First-principles data

formula  symmetry  case  method  remark  surface energy σ [J/m²]
orthorhombic ordered LaP₀.₂As₀.₈  Immm, No. 71  (010) surface, 12.2 Å slab  DFT-r2SCAN  -  0.64
orthorhombic Zr₂Co₂Al  Immm, No. 71  (010) surface, 10.4 Å slab  DFT-HSE06  doubtful: it includes the strain energy of another functional's geometry  2.16
tetragonal Ti₂Te  I4/mmm, No. 139  (001) surface, 13.1 Å slab  DFT-HSE06  doubtful: it includes the strain energy of another functional's geometry  2.36
trigonal Ni₂In₃  P3̄m1, No. 164  (112̄0) surface, 8.7 Å slab  DFT-HSE06  doubtful: it includes the strain energy of another functional's geometry  1.08
monoclinic MnFe₂Pt₈  C2/m, No. 12  (100) surface, 13.3 Å slab  DFT (LDA)  doubtful: it includes the strain energy of another functional's geometry  2.71
cubic Mg₃Ga  Pm3̄m, No. 221  (111) surface, 12.5 Å slab  DFT-HSE06  doubtful: it includes the strain energy of another functional's geometry  0.56
monoclinic MgGeN₂  P2₁/c, No. 14  (010) surface, 9.8 Å slab  DFT (LDA)  doubtful: it includes the strain energy of another functional's geometry  1.62
NbV2  P63/mmc  (10-10) surface, 13.1 Å film  PET-OMAD-S (machine-learned potential)  -  2.45
BaFeO6I  P312  (11-20) surface, 5.2 Å film  DFT-PBEsol  not the ground state; doubtful  0.20
tetragonal PdTl₂  I4/mcm, No. 140  (101) surface, 8.7 Å slab  HSEsol+SOC  doubtful: it includes the strain energy of another functional's geometry  0.67
Pt3B2  R-3c  (10-10) surface, 5.1 Å film  r²SCAN+SOC  -  1.35
RhB  P63/mmc  (10-10) surface, 11.6 Å film  r²SCAN+rVV10  doubtful: it includes the strain energy of another functional's geometry  2.91